Simulation summary

compound, symmetry, case, functional, remark, surface energy γ [J/m2], experimental value
Nb2AsP(010), No. 44, 5.1 Å thick film, PBEsol, -, 2.80, -
FeB-type TiSi, Pnma, "(100) surface, 9.8 Å film", PET-OMAD-S (machine-learned potential), -, 2.49, -
PdAuCu2Sn2(100), No. 107, 8.0 Å thick film, PBE, -, 0.83, -
bronze-phase TiO2(100), -, 11.8 Å thick film, SevenNet-0+D3(BJ) (machine-learned potential), -, 0.96, "TiO2 (rutile, P42/mnm): mean surface energy 2.2 J/m² (anhydrous surface)"
BaZnF4, Cmc21, "(110) surface, 12.1 Å film", r²SCAN, doubtful: it includes the strain energy of another functional's geometry, 0.60, -
zinc-blende AlAs(110), -, 14.1 Å thick film, r²SCAN, -, 0.86, -
beta-SbO2(100), -, 8.7 Å thick film, SevenNet-0 (machine-learned potential), -, 1.04, -
LaY4N5(11-20), No. 166, 5.3 Å thick film, PBE, -, 2.22, -
CrCoCu(100), No. 44, 6.2 Å thick film, MACE-MPA-0 (machine-learned potential), -, 2.09, -
CaN2(100), No. 139, 5.3 Å thick film, PET-OMat-S (machine-learned potential), -, 0.52, -
AsP(11-20), No. 160, 16.3 Å thick film, PBEsol, -, 0.74, -
PdNiGe2(010), No. 11, 7.1 Å thick film, PBE, -, 1.21, -